Calculated properties

With r²SCAN, we obtain for Bi<sub>2</sub>Na<sub>5</sub>H (C2/m) a ΔE<sub>f</sub> of -0.3 eV/atom. Calculations on MoNbZr<sub>2</sub>C<sub>4</sub> (P-6m2) with r²SCAN yield a volume per atom of 12 A^3/atom. Calculations on silver bismuth sulphide (Fd-3m) with r²SCAN+D4 yield a ΔE<sub>f</sub> of -0.3 eV/atom. When AgBiS2 (phase not stated) is measured, the formation enthalpy is -118.6 kJ/mol, or -0.3073 eV/atom (298 K, EMF). With r²SCAN, for the best-conducting or the mean polarisation, we obtain for Cu<sub>4</sub>SrAs<sub>2</sub> (R-3m) (remark: above a zero of ε1 at 0.77 eV that is too damped to count) a lowest plasmon energy for the electric field along the most conductive direction or averaged over directions of 14.39 eV. With r²SCAN+rVV10, we obtain for NbSe<sub>2</sub>Cl<sub>2</sub> (P-1) a net magnetic moment μ of 0.0 Bohr magnetons per atom. With HSE06, we obtain for SnKSeCl (Pmn2<sub>1</sub>) a calculated VBM–CBM gap of 1.4 eV. Calculations on Ir<sub>2</sub>NpSi<sub>2</sub> (P4/nmm) with r²SCAN yield a net magnetic moment μ of 0.0 Bohr magnetons per atom. With r²SCANh, we obtain for PbTeO3 (R3m) a calculated VBM–CBM gap of 2.7 eV.